Simulation summary

- Y2NS (R3m): r2SCAN+SOC average DOS within approximately ±0.2 eV of the Fermi level 0.457 states/eV per atom, avg. Fermi velocity vF 3.708 10⁵ m/s
- Zr-Ti-Ag compound ZrTiAg (P4/mmm): DFT-HSE06 average DOS within approximately ±0.2 eV of the Fermi level 0.382 states/eV per atom, modulus of rigidity (Hill average) 50.56 GPa, Young's modulus (Voigt–Reuss–Hill average) 131.7 GPa, C11 186.5 GPa, C12 50.63 GPa, C13 96.76 GPa
- Ag-In-Sn compound AgIn2Sn (P4mm): DFT-PBEsol average DOS within approximately ±0.2 eV of the Fermi level 0.391 states/eV per atom, modulus of rigidity (Hill average) 11.28 GPa, Young's modulus (Voigt–Reuss–Hill average) 31.68 GPa, C11 68.89 GPa, C12 52.23 GPa, C13 46.74 GPa
- Hf-Ru-Co-Al compound HfRuCoAl (F-43m): DFT-PBEsol average DOS within approximately ±0.2 eV of the Fermi level 0.113 states/eV per atom, modulus of rigidity (Hill average) 108.2 GPa, Young's modulus (Voigt–Reuss–Hill average) 275.7 GPa, C11 357.2 GPa, C12 126.8 GPa, C44 103.7 GPa
- V-Ag-Zn compound V2Ag3Zn (P4/mmm), on the lattice of V2Pt3Zn: DFT-HSE06 average DOS within approximately ±0.2 eV of the Fermi level 0.606 states/eV per atom
- Zr-Ag-Cu compound ZrAgCu (I4mm): BEEF-vdW average DOS within approximately ±0.2 eV of the Fermi level 0.582 states/eV per atom, avg. Fermi velocity vF 2.668 10⁵ m/s, modulus of rigidity (Hill average) 23.86 GPa, Young's modulus (Voigt–Reuss–Hill average) 66.68 GPa, C11 115.0 GPa, C12 112.7 GPa
- L12 Pt3Cd, +0.8% biaxial strain in the (001) plane: r2SCAN+SOC average DOS within approximately ±0.2 eV of the Fermi level 0.881 states/eV per atom, avg. Fermi velocity vF 3.890 10⁵ m/s, ΔE vs. the undeformed cell 1.188 meV per atom, average in-plane stress (tensile positive) 1.441 GPa
- Ru-Pd-Al compound Ru3PdAl4 (Pmmm): DFT-PBEsol average DOS within approximately ±0.2 eV of the Fermi level 0.525 states/eV per atom, modulus of rigidity (Hill average) 112.2 GPa, Young's modulus (Voigt–Reuss–Hill average) 285.3 GPa, polycrystalline Poisson's ratio ν (Hill average) 0.272, speed of sound (longitudinal, polycrystalline) 6.660 km/s, transverse acoustic velocity vT in polycrystalline form 3.729 km/s
- Ba-Rh-Al compound BaRhAl2 (R-3m): HSE12s average DOS within approximately ±0.2 eV of the Fermi level 0.661 states/eV per atom, avg. Fermi velocity vF 5.074 10⁵ m/s
- Ti2Ge (titanium germanide) (I4/mcm): rVV10 average DOS within approximately ±0.2 eV of the Fermi level 0.529 states/eV per atom
- TiMn2Si (Fm-3m): DFT-PBEsol average DOS within approximately ±0.2 eV of the Fermi level 0.743 states/eV per atom, avg. Fermi velocity vF 2.388 10⁵ m/s, spin polarization near the Fermi level -85.12 %, maximum local spin moment 1.103 μB
- Mg-Zr-Au-Zn compound MgZrAuZn (F-43m): MS-PBEl average DOS within approximately ±0.2 eV of the Fermi level 0.396 states/eV per atom, avg. Fermi velocity vF 5.875 10⁵ m/s